crystal  system  functional  remark  result
OH-terminated amorphous SiO2 (4.1 OH/nm²)  reaction O-H* + O-HfCl3* → (O)2HfCl2* + HCl (later ligand exchange; following O-H* + HfCl4 → O-HfCl3* + HCl; the grafted Hf is bonded to one O and one OH of the surface), surface cell area 1.45 nm²  r2SCAN+rVV10  this method missed its lab check on barriers; a higher saddle may lie on the way; one patch of a glass that a learned potential made  Ea 0.60 eV; reverse activation barrier measured from the adsorbed final state 0.09 eV; overall reaction barrier, maximum energy rise from any state to a subsequent state, including product desorption 0.89 eV
adsorbate-free Si(001)-2×1 with SB steps in the rebonded configuration  reaction SiH2Cl2(g) → SiHCl2* + H* (dissociative adsorption) at two neighbouring rebonded atoms at a step's foot (bare Si and bare Si), surface cell area 4.73 nm²  RPBE//r2SCAN+rVV10  r2SCAN+rVV10 missed its lab check on barriers; the steps were kept buckled, though a level form with spins is lower in some methods  transition-state energy relative to the adsorbed state 0.08 eV; transition-state energy relative to the separated reactants 0.24 eV; overall kinetic barrier (largest cumulative energy climb between any state and a later one) 0.24 eV
a-HfAl2O5  reaction Al-O + NH3 → Al-NH2 + H-O of one molecule with one Al-O bond, bond with min. ETS among those tested  PBE0-D3(BJ) on r2SCAN+rVV10 geometries  barely checked against measurements; a learned potential made the glass; probably about 0.2 eV too low, to judge by coupled cluster on molecules; the search is unsure in glasses with a metal; includes the molecule's move from another atom, where it may react more easily  barrier height from the molecule's lowest-energy configuration adjacent to the bond 0.35 eV
Cl-covered Si(001)-2×1  reaction PH3(g) + Cl* → PH2* + HCl(g) (exchange with a surface group; the two bonds swap partners) at a surface Ge atom next to Si, surface cell area 2.36 nm²  r2SCAN+rVV10  not checked against measurements  transition-state energy relative to the adsorbed state 0.67 eV; transition-state energy relative to the separated reactants 0.54 eV; reverse barrier relative to an intermediate state 0.33 eV
amorphous Si3N4 substrate covered with NH2 at 4.3 per nm² and NH at 4.3 per nm²  etch step (*N)2SiF2 + HF(g) + H2O(g) → (*N)SiF3 + *NH + H2O(g) (HF breaking the Si-N back bond, with H2O as the proton's relay; once the site has reacted with 1 HF), reacting Si: initial d(Si-F) = 1.59, 1.61 Å, d(Si-N) = 1.73, 1.75 Å, 1.73 Å bond broken, 1.16 nm² supercell  r2SCAN+rVV10  this method missed its lab check on barriers; its edge-sharing tetrahedra may be unusually reactive; one patch of a glass that a learned potential made; one site of one small amorphous model; the surface is metastable, as it has a lower form  intrinsic activation barrier (referenced to the adsorbed reactants) 1.27 eV; transition-state energy relative to the separated reactants 0.13 eV; E(TS) − E(adsorbed products) 0.96 eV
a-Al2O3 with a surface OH coverage of 7.2 per nm²  reaction PCl3 → PCl2* + Cl*, 1.11 nm² surface unit cell  r2SCAN+rVV10  this method missed its lab check on barriers; a lower path may exist; includes a surface proton's move; one patch of a glass that a learned potential made; the slab has a lower form  ΔE‡ (from the adsorbed state) 1.11 eV
bare germanium (001) wafer surface, 2×1 reconstructed  reaction AsH2C(CH3)3(g) → AsHC(CH3)3* + H* (dissociative adsorption) at neighbouring atoms of two dimers in one row (bare Ge and bare Ge), surface cell area 2.56 nm²  HSE06-D3(BJ)//r2SCAN+rVV10  r2SCAN+rVV10 missed its lab check on barriers  transition-state energy relative to the adsorbed state 0.71 eV; transition-state energy relative to the separated reactants -0.78 eV; energy barrier of the reverse step 0.94 eV
AlN(0001), with three F for every four top Al atoms  etch step *AlF2 + HCl(g) → *AlF2-Cl + H (on 1 N) (HCl splitting its H-Cl bond), surface unit cell of 1.00 nm²  rev-vdW-DF2//r2SCAN+rVV10  not checked against measurements; a higher saddle may lie on the way; a lower path may exist; the polar slab has an unscreened field; the saddle covers only a later part of the step  ΔE‡ relative to the adsorbed state 1.35 eV; transition-state energy relative to the separated reactants 0.27 eV
amorphous HfO2 with 6.7 OH per nm²  reaction O-H* + Hf(OtBu)4 → O-Hf(OtBu)3* + tBuOH (Hf(OtBu)4 = tetrakis(tert-butoxo)hafnium) at a full inhibitor layer of butanethiol (bound by BuSH + OH* → C4H9S* + H2O; 3.3 per nm²), less one molecule per cell,, 1.19 nm² cell  ωB97M-V//r2SCAN+rVV10  not checked against measurements; an unconfirmed saddle; crowded by its periodic images; one patch of a glass that a learned potential made  ΔE‡ (from the adsorbed state) 0.25 eV
clean Co(0001)  reaction Ru(EtCp)(NC4H4) → C11H12NRu* + H* (by C-H scission; Ru(EtCp)(NC4H4) = (ethylcyclopentadienyl)(pyrrolyl)ruthenium), 0.84 nm² surface unit cell  rev-vdW-DF2//r2SCAN+rVV10  r2SCAN+rVV10 missed its lab check on barriers; a higher saddle may lie on the way; crowded by its periodic images; the adsorbed molecule has a nearly broken bond  ΔE‡ (from the adsorbed state) 1.28 eV